First-principles data

crystal & space group & case & method & directionally averaged tensile surface stress [N/m] \\
\hline
CaMn$_{2}$O$_{4}$(100) surface & Pbcm & Ca termination above O and Mn$_{2}$O$_{3}$ & r2SCAN+U & 0.1 \\
Gd$_{2}$Ni$_{2}$In(001) surface & Cmmm & a half layer of Gd termination above Ni$_{2}$In & r2SCAN meta-GGA & 1.0 \\
BaAu$_{5}$(0001) surface & P6/mmm & a half layer of Au termination above BaAu$_{2}$ & r2SCAN meta-GGA & 1.4 \\
NaYbS$_{2}$(10$\bar{1}$4) surface & R$\bar{3}$m & S termination above NaYb & r2SCAN meta-GGA & 0.7 \\
MgZr$_{2}$Ag(100) surface & P4mm & a half layer of ZrAg termination above MgZr & r2SCAN meta-GGA & 2.3 \\
stannite CuZn$_{2}$InS$_{4}$(001) surface & I$\bar{4}$2m & a half layer of Zn termination above 2 S & r2SCAN meta-GGA & -0.3 \\
Hf$_{2}$Ti$_{2}$C$_{3}$(100) surface & C2/m & a half layer of C termination above Hf & r2SCAN meta-GGA & 0.1 \\
Sn$_{2}$SiS$_{4}$(010) surface & P2$_{1}$/c & S termination above S and S & r2SCAN+rVV10 & 0.0 \\